First-principles data

SevenNet-0 (machine-learned potential) predicts that Sr₂TiNbO₆ (P4/mmm) ((001) in-plane biaxial strain of +1.5%) has an energy difference ΔE with respect to the unstrained lattice of 5.607 meV atom⁻¹ and a direction-averaged in-plane stress σip (positive for tension) of 4.481 GPa.
DFT (PBE) gives ScIn2GaN4 (Cmmm) (+1.2% biaxial strain in the (001) plane) an energy difference ΔE with respect to the unstrained lattice of 2.648 meV atom⁻¹ and a direction-averaged in-plane stress σip (positive for tension) of 2.967 GPa.
RPBE+D3 gives a sheet of GeSSe (-0.8% biaxial strain in its plane) an energy difference ΔE with respect to the unstrained lattice of 1.561 meV atom⁻¹ and a mean in-plane 2D stress (positive = tensile) of -0.855 N/m.
PET-OMat-S (machine-learned potential) gives GeSiO4 (I-4) (-1.5% biaxial strain in the (110) plane) an energy difference ΔE with respect to the unstrained lattice of 1.656 meV atom⁻¹ and a direction-averaged in-plane stress σip (positive for tension) of -1.106 GPa.
r2SCAN meta-GGA gives a 2D form of ordered MoS₀.₅Se₁.₅ (+0.75% in-plane biaxial strain) an energy difference ΔE with respect to the unstrained lattice of 1.480 meV atom⁻¹ and a mean in-plane 2D stress (positive = tensile) of 1.117 N/m.
GFN1-xTB (tight binding) gives zinc-blende InAs (F-43m) (+1.2% biaxial strain in the (111) plane) an energy difference ΔE with respect to the unstrained lattice of 1.887 meV atom⁻¹ and a direction-averaged in-plane stress σip (positive for tension) of 0.911 GPa.
DFT (PBEsol) gives Pb₅SnS₄Se₂ (P1) (under biaxial strain of +1% in the (001) plane, other dimensions fixed) an energy difference ΔE with respect to the unstrained lattice of 2.362 meV atom⁻¹ and a direction-averaged in-plane stress σip (positive for tension) of 1.387 GPa.
GFN1-xTB (tight binding) predicts that Si3Ge5 (P-43m) (+0.5% biaxial strain in the (001) plane) has an energy difference ΔE with respect to the unstrained lattice of 0.432 meV atom⁻¹ and a direction-averaged in-plane stress σip (positive for tension) of 0.568 GPa.
r2SCAN meta-GGA gives ZrSi4GeN8 (I-4) (-1.6% biaxial strain in the (001) plane) an energy difference ΔE with respect to the unstrained lattice of 4.440 meV atom⁻¹ and a direction-averaged in-plane stress σip (positive for tension) of -3.946 GPa.
PET-MAD-S 1.6 (machine-learned potential) predicts that cubic BaTiO3 (Pm-3m) (-1.5% biaxial strain in the (001) plane) has an energy difference ΔE with respect to the unstrained lattice of 6.280 meV atom⁻¹ and a direction-averaged in-plane stress σip (positive for tension) of -5.406 GPa.
PET-OMAD-S+D3(BJ) (machine-learned potential) predicts that ordered In₀.₅Al₀.₅As₀.₅Sb₀.₂₅P₀.₂₅ (Pm) ((100) in-plane biaxial strain of +1%) has an energy difference ΔE with respect to the unstrained lattice of 1.232 meV atom⁻¹ and a direction-averaged in-plane stress σip (positive for tension) of 0.769 GPa.
PET-OMAD-S (machine-learned potential) predicts that InAlO₃ (P6₃/mmc) ((0001) in-plane biaxial strain of +0.75%) has an energy difference ΔE with respect to the unstrained lattice of 1.273 meV atom⁻¹ and a direction-averaged in-plane stress σip (positive for tension) of 2.444 GPa.
MACE-MPA-0 (machine-learned potential) predicts that ordered Cd₀.₂Zn₀.₈O (Cm) ((001) in-plane biaxial strain of +0.8%) has an energy difference ΔE with respect to the unstrained lattice of 0.628 meV atom⁻¹ and a direction-averaged in-plane stress σip (positive for tension) of 0.952 GPa.
MACE-MPA-0 (machine-learned potential) gives RuFe2Pd (P4/mmm) (+1.5% biaxial strain in the (100) plane, other dimensions held) (remark: not the ground state) an energy difference ΔE with respect to the unstrained lattice of 6.230 meV atom⁻¹ and a direction-averaged in-plane stress σip (positive for tension) of 4.719 GPa.
GFN1-xTB (tight binding) predicts that ordered GaP₀.₂₅As₀.₇₅ (Amm2) ((001) in-plane biaxial strain of -1.5%) has an energy difference ΔE with respect to the unstrained lattice of 3.058 meV atom⁻¹ and a direction-averaged in-plane stress σip (positive for tension) of -1.410 GPa.
PET-OMat-S (machine-learned potential) gives a 2D form of ordered Sb₂S₁.₅Se₀.₅Te (uniaxial strain of +4% parallel to the shortest primitive vector, no Poisson relaxation) an energy difference ΔE with respect to the unstrained lattice of 8.208 meV atom⁻¹ and a uniaxial stress (tension positive) of 2.174 N/m.
PBE+D3(BJ) predicts that BiSbSe₂Te (R3m) (+2% strain along [11̄00], no Poisson relaxation) has an energy difference ΔE with respect to the unstrained lattice of 2.964 meV atom⁻¹ and a uniaxial stress (tension positive) of 1.634 GPa.
DFT (PBEsol) gives LaYAl₂O₆ (I4̄2m) (-3% uniaxial strain parallel to [001]) an energy difference ΔE with respect to the unstrained lattice of 9.688 meV atom⁻¹ and a uniaxial stress (tension positive) of -10.06 GPa.
DFT (PBEsol) predicts that ordered Si₀.₅Ge₀.₂₅Sn₀.₂₅ (P4̄m2) ((001) in-plane biaxial strain of +2%) has an energy difference ΔE with respect to the unstrained lattice of 6.707 meV atom⁻¹ and a direction-averaged in-plane stress σip (positive for tension) of 2.197 GPa.
MACE-MPA-0 (machine-learned potential) predicts that Mn₂Te₃ (R3̄c) ((0001) in-plane biaxial strain of -1.6%) has an energy difference ΔE with respect to the unstrained lattice of 2.305 meV atom⁻¹ and a direction-averaged in-plane stress σip (positive for tension) of -0.913 GPa.
PET-OMat-S (machine-learned potential) predicts that Ti₂TaW₃ (P3m1) ((0001) in-plane biaxial strain of -0.8%) has an energy difference ΔE with respect to the unstrained lattice of 1.455 meV atom⁻¹ and a direction-averaged in-plane stress σip (positive for tension) of -1.820 GPa.
PET-OMat-S (machine-learned potential) predicts that Li4Fe3NiO8 (R-3m) (-2.4% biaxial strain in the (0001) plane) has an energy difference ΔE with respect to the unstrained lattice of 11.90 meV atom⁻¹ and a direction-averaged in-plane stress σip (positive for tension) of -8.915 GPa.
DFT (PBE) predicts that ordered Ga₀.₅Al₀.₅Sb₀.₇₅P₀.₂₅ (P3m1) (under biaxial strain of +3% in the (0001) plane, other dimensions fixed) (remark: doubtful: it includes the strain energy of another functional's geometry) has an energy difference ΔE with respect to the unstrained lattice of -0.209 meV atom⁻¹.
PBE+D4 predicts that B1 lithium chloride ((110) in-plane biaxial strain of +3%) has an energy difference ΔE with respect to the unstrained lattice of 6.971 meV atom⁻¹ and a direction-averaged in-plane stress σip (positive for tension) of 2.130 GPa.
GFN1-xTB (tight binding) predicts that ordered In₀.₅Ga₀.₅N (R3m) ((0001) in-plane biaxial strain of +0.75%) has an energy difference ΔE with respect to the unstrained lattice of 0.891 meV atom⁻¹ and a direction-averaged in-plane stress σip (positive for tension) of 1.215 GPa.
PET-MAD-S 1.6 (machine-learned potential) gives Hf₂Ni₂Sn (P4/mbm) (+0.75% uniaxial strain parallel to [100]) an energy difference ΔE with respect to the unstrained lattice of 0.368 meV atom⁻¹ and a uniaxial stress (tension positive) of 0.965 GPa.
PET-OMat-S (machine-learned potential) predicts that Ni₃Sn₂Bi₂ (C2/m) ((001) in-plane biaxial strain of -1.5%) has an energy difference ΔE with respect to the unstrained lattice of 3.216 meV atom⁻¹ and a direction-averaged in-plane stress σip (positive for tension) of -1.798 GPa.
DFT (PBEsol) gives GaAlO₃ (Cm) ((001) in-plane biaxial strain of +1.5%) an energy difference ΔE with respect to the unstrained lattice of 4.608 meV atom⁻¹ and a direction-averaged in-plane stress σip (positive for tension) of 5.253 GPa.
r2SCAN meta-GGA predicts that Cs2HgGeCl6 (Amm2) (+1.5% uniaxial strain along [001]) has an energy difference ΔE with respect to the unstrained lattice of 0.415 meV atom⁻¹ and a uniaxial stress (tension positive) of 0.290 GPa.
PET-OMat-S (machine-learned potential) gives TiSiC2 (P3m1) (+2% biaxial strain in the (0001) plane) an energy difference ΔE with respect to the unstrained lattice of 9.960 meV atom⁻¹ and a direction-averaged in-plane stress σip (positive for tension) of 6.396 GPa.
CHGNet 0.3.0 (machine-learned potential) predicts that a sheet of HfMoTe4 (-0.8% biaxial strain in its plane) has an energy difference ΔE with respect to the unstrained lattice of 0.457 meV atom⁻¹ and a mean in-plane 2D stress (positive = tensile) of -0.247 N/m.
r2SCAN meta-GGA predicts that BaPbTi₂O₆ (Imm2) ((001) in-plane biaxial strain of -0.5%) has an energy difference ΔE with respect to the unstrained lattice of 0.659 meV atom⁻¹ and a direction-averaged in-plane stress σip (positive for tension) of -1.688 GPa.